DFT results

When W migration by the interstitial mechanism in InGaAs2 (ordered zinc-blende, charge +2, unpaired electrons: 2) is calculated with DFT-HSE06 (remark: The search reached its limit of time before it had tried every likely hop, so a lower path is likelier than usual; If the spin changes on the way, to 4 unpaired electrons, the barrier in HSE06 could be as low as 0.90 eV), the migration barrier (within the (0 0 1) plane) is 1.05 eV.
When diffusion of the Zn$_{\mathrm{La}}$-V$_{\mathrm{La}}$ complex in hexagonal lanthanum(III) oxide (4- charge state) is calculated with DFT-HSE06 (remark: The guest and the vacancy have formal charges of one sign, so they may repel, and be kept together only by the definition), the migration barrier (within the (0 0 1) plane) is 1.35 eV and the top of the highest hop in which the guest moves is 0.57 eV.
When C migration by the interstitial mechanism in Si3N4 [P63/m] (β-phase, charge -2) is calculated with DFT-HSE06, the migration barrier (along [0 0 1]) is 1.87 eV.
When migration of the Ba vacancy in Ba$_{2}$CuO$_{3}$ [Immm] (ion charge: 2, path: the easiest) is calculated with r2SCAN on a learned potential's paths, the migration barrier is 1.53 eV.
When migration of the Te vacancy in Sb$_{3}$ScTe$_{6}$ [R$\bar{3}$m] (ion charge: -2, path: the easiest) is calculated with r2SCAN+rVV10 on a learned potential's paths, the migration barrier is 1.61 eV.
When Mg interstitial migration in rutile titania (2+ charge state) is calculated with CCSD(T) embedded in RPA+ (remark: this method missed its lab check), the migration barrier (along [0 0 1]) is 0.34 eV.
When diffusion of the Ca$_{\mathrm{In}}$-V$_{\mathrm{In}}$ complex in bixbyite indium sesquioxide (4- charge state) is calculated with RPA+ on HSE06's orbitals (remark: The guest and the vacancy have formal charges of one sign, so they may repel, and be kept together only by the definition; this method missed its lab check), the migration barrier (in all three dimensions) is 2.16 eV.
When H interstitial migration in zinc-blende cadmium(II) telluride (1- charge state) is calculated with DFT-r2SCAN (remark: this method missed its lab check), the migration barrier (in all three dimensions) is 0.80 eV.
We ran RPA+ on r2SCAN's orbitals on Li interstitial migration in α-quartz silicon dioxide (1+ charge state) (remark: this method missed its lab check) and found that its migration barrier (along [0 0 1]) is 0.15 eV.
We ran DFT-HSE06 on Co interstitial migration in zinc-blende boron nitride (1+ charge state, unpaired electrons: 2) (remark: this method missed its lab check) and found that its migration barrier (in all three dimensions) is 1.49 eV.
When Mg migration by the interstitial mechanism in InGaZnO4 [P2/m] (ordered crystalline, charge +2) is calculated with DFT-HSE06, the migration barrier (along [0 1 0]) is 0.88 eV.
When Ti interstitial migration in β-gallia (4+ charge state) is calculated with RPA+ on r2SCAN's orbitals (remark: this method missed its lab check), the migration barrier (along [0 0 1]) is 0.87 eV.
We ran DFT-HSE06 on H interstitial migration in rock-salt magnesia (1- charge state) and found that its migration barrier (in all three dimensions) is 0.87 eV.
When migration of the O vacancy in θ-aluminium oxide (2+ charge state) is calculated with RPA+ on r2SCAN's orbitals (remark: not checked against measurements), the migration barrier (one hop, over the second shortest distance, 2.57 Å) is 2.09 eV.
When diffusion of the F$_{\mathrm{O}}$-V$_{\mathrm{O}}$ complex in rutile stannic oxide (3+ charge state) is calculated with DFT-HSE06 (remark: The guest and the vacancy have formal charges of one sign, so they may repel, and be kept together only by the definition; this method missed its lab check), the migration barrier (in all three dimensions) is 1.50 eV.
When In interstitial migration in zinc-blende aluminium arsenide (3+ charge state) is calculated with RPA+ on r2SCAN's orbitals, the migration barrier (in all three dimensions) is 1.52 eV.
When Nb migration by the vacancy mechanism in W [Im-3m] (bcc, on W's site, paired with a vacancy of W) is calculated with DFT-r2SCAN, the migration barrier (in all three dimensions) is 1.87 eV, the top of the highest hop in which the guest moves is 1.40 eV, the activation energy of diffusion is 5.53 eV, the vacancy formation energy is 3.67 eV and the solute-vacancy binding energy (positive if they attract) is 0.01 eV. When W (phase not stated) is measured, the activation energy of diffusion is 576.1 kJ/mol (for Nb, 1578 to 2640 K).
We ran DFT-r2SCAN on Sb interstitial migration in zircon-type ZrSiO$_{4}$ (3+ charge state) and found that its migration barrier (along [0 0 1]) is 1.70 eV and its upper bound on the migration barrier (in all three dimensions) is 2.40 eV.
When migration of the O vacancy in O1-nickel(IV) oxide [P$\bar{3}$m1] (ion charge: -2, path: the easiest) is calculated with HSE06 on a learned potential's paths, the migration barrier is 2.44 eV.
We ran r2SCAN on a learned potential's paths on Ca interstitial migration in BCaNPd [P4/nmm] (path: the easiest) and found that its migration barrier is 1.01 eV.
We ran DFT-HSE06 on diffusion of the S$_{\mathrm{P}}$-V$_{\mathrm{P}}$ complex in zinc-blende indium(III) phosphide (2+ charge state) (remark: The guest and the vacancy have formal charges of one sign, so they may repel, and be kept together only by the definition; this method missed its lab check) and found that its migration barrier (in all three dimensions) is 2.39 eV.
When migration of the In vacancy in In$_{6}$IrO$_{12}$ [R$\bar{3}$] (ion charge: 3, path: the easiest) is calculated with r2SCAN on a learned potential's paths, the migration barrier is 1.85 eV.
When migration of the Cl vacancy in rock-salt lithium chloride (1+ charge state) is calculated with DFT-r2SCAN, the migration barrier (one hop, over the shortest distance, 3.61 Å) is 0.77 eV.
We ran DFT-r2SCAN on In interstitial migration in zinc-blende boron monoarsenide (1+ charge state) (remark: In r2SCAN another form that isn't compact lies up to 0.4 eV below the one that the barrier counts from; this method missed its lab check) and found that its migration barrier (at least along [1 0 0]) is 2.36 eV.